{"formula": "Au adatom at a close-packed Ag(100) step", "xc": "RPBE", "energy at the lower step edge relative to the terrace [eV]": -0.121}
{"formula": "Fe adatom at a close-packed Mo(110) step", "xc": "PBEsol", "energy at the lower step edge relative to the terrace [eV]": -0.542}
{"formula": "isolated Au adatom at the A-type step (square microfacet) of Os(0001)", "xc": "RPBE", "energy at the lower step edge relative to the terrace [eV]": -0.701}
{"formula": "isolated Rh(ads) at step B (triangular microfacet) of Pd(111)", "xc": "RPBE", "remark": "the adatom is metastable, as it's lower once it enters or rearranges the surface; the slab's magnetism may be an artefact", "energy at the lower step edge relative to the terrace [eV]": -0.825}
{"formula": "isolated Pd adatom at the A-type step (square microfacet) of Co(0001)", "xc": "RPBE", "energy at the lower step edge relative to the terrace [eV]": -0.754}
{"formula": "a single Mo adatom at a B step (with a triangular microfacet) of Ti(0001)", "xc": "PBEsol", "remark": "the adatom is metastable, as it's lower once it enters or rearranges the surface; the program warned about an electronic state", "energy at the lower step edge relative to the terrace [eV]": -1.147}
{"formula": "a single Nb adatom at a B step (with a triangular microfacet) of Al(111)", "xc": "RPBE", "remark": "a lower site may have been missed; the adatom is metastable, as it's lower once it enters or rearranges the surface; the adatom is partly embedded, or the surface buckles under it", "energy at the lower step edge relative to the terrace [eV]": -1.421}
{"formula": "a single Sn adatom at an A step (with a square microfacet) of Hf(0001)", "xc": "PBEsol", "energy at the lower step edge relative to the terrace [eV]": -0.715}